Within r2SCAN+U, Rb2CdPu3O12 [P-1, No. 2] is found to have a calculated band gap of 1.28 eV.
Within r²SCAN, Sc4NCl5 [C2/m] is found to have a plasma frequency of 1.62 eV, a rms Fermi velocity of 3.74 ×10⁵ m/s, a resistivity times mean free path of 76.6 ×10⁻¹⁶ Ω m², a lowest plasma frequency of 0.25 eV, a highest plasma frequency of 2.75 eV and a resistivity times mean free path along best axis of 26.8 ×10⁻¹⁶ Ω m².
CsLaCuCl6 [C2] was studied in r2SCAN+rVV10, where its magnetic moment equals 0.00 μB/atom.
Within r²SCAN, Ge64O [P-43m, No. 215] is found to have a states at the Fermi level per eV per atom of its element (Ge 4s) of 0.012, a states at the Fermi level per eV per atom of its element (Ge 4p) of 0.17 and a states at the Fermi level per eV per atom of its element (O 2p) of 0.76.
Within r2SCAN+U, BaNp2F11 [Ima2, No. 46] is found to have a field gradient Vzz (Ba) of 9.64 ×10²¹ V/m², a field gradient's asymmetry (Ba) of 0.44, a quadrupole coupling size (Ba) of 55.0 MHz and a highest NQR line (Ba) of 28.4 MHz.
Within r2SCAN+rVV10, IrNb3S8 [C2/m, No. 12] is found to have a formation energy of -0.96 eV/atom.
MgVIr2 [P4/mmm] was studied in r²SCAN, where its permittivity at 633 nm (ε1) equals 3.2 and its permittivity at 633 nm (ε2) equals 24.
BaIn4 [I4/mmm] was studied in r²SCAN, where its colour CIELAB (L*) equals 82, its colour CIELAB (a*) equals -1, its colour CIELAB (b*) equals -4 and its colour CIELAB (C*) equals 4.
Within r²SCAN, La2NpN4 [Pbam, No. 55] is found to have an electron effective mass of 1.30 m_e.
Within r²SCAN, alpha-sodium azide is found to have a bulk over shear modulus of 2.56, a longitudinal sound speed of 4.54 km/s, a transverse sound speed of 2.30 km/s, a mean sound speed of 2.58 km/s, a Debye temperature of 319 K and a minimum lattice thermal conductivity of 0.88 W/(m K).
Within r²SCAN, La6C2NS3 [C2/m, No. 12] is found to have an absorption of a small sphere in water (400 to 700 nm) of 9.8 μm²/μm³ and an absorption of a small sphere in water (700 to 1350 nm) of 7.1 μm²/μm³.
Zr3PdGa3 [C2/m, No. 12] was studied in r²SCAN, where its colour CIELAB (L*) equals 74, its colour CIELAB (a*) equals 2, its colour CIELAB (b*) equals 4 and its colour CIELAB (C*) equals 4.